First-principles data

| compound | symmetry | system | theory | total magnetic moment per atom [μB per atom] | measured |
|---|---|---|---|---|---|
| MoVSSeTe2 | P3m1, #156 | - | SCAN | 0.15 | - |
| In2Mn2N3Cl3 | P-6m2 | on the lattice of Y2Mn2N3Cl3 | DFT-LDA | 0.69 | - |
| Co2Pd | Immm | +1.5% biaxial strain in the (001) plane | DFT (PBEsol) | 1.27 | - |
| MnVAsPb | P3m1, #156 | - | DFT (PBEsol) | 0.74 | - |
| Ni3Pt | C2/m, #12 | - | r2SCAN meta-GGA | 0.71 | Ni0.75Pt0.25 (alloy): saturation moment per atom 0.44 μB |
| V2Mn2CaO7 | Cmc21, #36 | - | PBE+U | 0.00 | - |
| Co5Ti3 | Im-3m, #229 | - | DFT (PBE) | 0.34 | - |
| Ge2MoCrTe6 | - | sheet, +1% biaxial strain in its plane | DFT (PBE) | 0.60 | - |
| Ru3Mn3AsP2 | P-6, #174 | cell parameters taken from Mn3Ni3AsP2 | WC | 0.89 | - |
| Fe17Sc2C3 | R-3m, #166 | uniaxial [0001] strain of +1.2% | revPBE | 1.34 | - |
| SnRuBa2O6 | P4/mmm, #123 | +2% [100] uniaxial strain, lateral dimensions fixed | revTPSS | 0.22 | - |
| GaEu3O | Pm-3m, #221 | - | r²SCAN+rVV10 | 4.23 | - |
| Hf2VSe6 | - | sheet, -1% biaxial strain in its plane | WC | 0.13 | - |
| CuFeP | P-62m | at 6 GPa | DFT (PBE) | 0.59 | - |
| Fe2Pt3Ni3 | P4mm | - | LDA (VWN) | 1.10 | - |
| L10 PdNi | P4/mmm, #123 | shear strain of +1.2% between the [100] and [001] directions | DFT (PBE) | 0.52 | - |